Calculated properties

| crystal | space group | system | theory | remark | surface energy γ [J/m²] |
|---|---|---|---|---|---|
| (111)-oriented Fe3Ir8 surface | C2/m, no. 12 | - | r2SCAN+rVV10 | - | 3.2 |
| LiLa2FeO6 | R-3 | (0001) surface | DFT-r2SCAN | - | 1.0 |
| Ba2PbO3 | P-1 | (101) surface | DFT-r2SCAN | - | 0.3 |
| (20-1)-oriented Sr2IrNbO6 surface | C2/m, no. 12 | - | DFT-r2SCAN | - | 1.6 |
| (114)-oriented Zn3MnS4 surface | P-4m2, no. 115 | - | DFT-r2SCAN | - | 0.6 |
| (001)-oriented Fe3GaAl2 surface | Pmmm, no. 47 | - | DFT-r2SCAN | - | 2.1 |
| (10-10)-oriented GaSiO3 surface | P-31m, no. 162 | - | DFT-r2SCAN | - | 1.4 |
| (01-12)-oriented Ba3Bi2TeO9 surface | P-3c1, no. 165 | - | DFT-r2SCAN | - | 0.7 |
| NaSr3SbO6 | R-3c | (11-20) surface | DFT-r2SCAN | - | 1.0 |
| (100)-oriented Pd9Si2 surface | Pnma, no. 62 | - | DFT-r2SCAN | - | 1.5 |
| (11-24)-oriented CaCuP surface | P63/mmc, no. 194 | - | DFT-r2SCAN | - | 1.0 |
| (110)-oriented Ti4O3N surface | Pm-3m, no. 221 | - | DFT-r2SCAN | perhaps lowered by a distortion | 1.6 |
| (101)-oriented BaBS3 surface | P1, no. 1 | - | DFT-r2SCAN | - | 0.4 |
| (11-1)-oriented Mg2Si2As3P surface | C2, no. 5 | - | DFT-r2SCAN | - | 0.8 |
| K6SrBr8 | Fm-3m | (311) surface | DFT-r2SCAN | - | 0.2 |
| (11-20)-oriented V2Mn4Al3 surface | P-3m1, no. 164 | - | DFT-r2SCAN | - | 1.8 |